Calculated properties

zincblende boron phosphide, substitutional F on the P site (F_{P}), neutral charge state, relaxed off-site F configuration by r2SCAN meta-GGA => minimum fluorine–boron separation within the combined coordination environment of F and its starting site 1.45 Å, radial force constant for the shortest F–B contact (counting B atoms neighbouring F or its unrelaxed site) 14.2 eV/Å², d(F–B) for the 2nd–4th closest B neighboring F or its starting site 2.46 Å, radial force constant for the 2nd to 4th shortest F–B contacts (counting B atoms neighbouring F or its unrelaxed site) 0.2 eV/Å²